DFT results

[r²SCAN with HSE06 band edges] CaF2 (Fm-3m), As on Ca's site, in the growth that favours it most, with chemical potentials relative to the elements of 0 eV for As and -6.66 eV for Ca (remark: not checked against measurements): defect formation energy ΔHD,q (q = +2, EF = EV) = -4.29 eV, defect formation energy ΔHD,q (q = +1, EF = EV) = -2.89 eV, defect formation energy ΔHD,q (q = 0, EF = EV) = 2.92 eV, defect formation energy ΔHD,q (q = -1, EF = EV) = 9.22 eV, defect formation energy ΔHD,q (q = -2, EF = EV) = 16.43 eV, defect formation energy with EF halfway between the VBM and CBM = 1.83 eV
[one-shot HSE06 on r²SCAN+rVV10 orbitals and geometries] a free-standing (211) film of 5 cation layers cut from antipolar orthorhombic (Pbca) ZrO2, indexed on a 10.1 × 5.3 × 5.1 Å cell, at +1.5% biaxial strain, bare (remark: this method missed its lab check; the k-mesh can miss a band edge): average bulk-referenced IP of the two surfaces = 8.02 eV
[PBEsol on r²SCAN geometries] TiAl (P4/mmm), shear displacement of 1/2[1-10] across the (111) slip plane, ε∥ = −2% (biaxial, in-plane, tension positive) (remark: not checked against measurements): γ_usf with in-plane atomic positions held fixed and relaxation along the plane normal = 905 mJ/m²
[RPBE] Co (P6_3/mmc), [2-1-10] tensile test at a constant confining pressure of 8 GPa, other stresses relaxed, stress and strain measured from the hydrostatically compressed state: Cauchy stress at 1% tensile strain = 2.67 GPa, Cauchy stress at 2.5% tensile strain = 6.00 GPa, Cauchy stress at 5% tensile strain = 9.70 GPa, Cauchy stress at 6.2% tensile strain = 10.5 GPa, Cauchy stress at 7.5% tensile strain = 10.6 GPa, Cauchy stress at 8.8% tensile strain = 10.3 GPa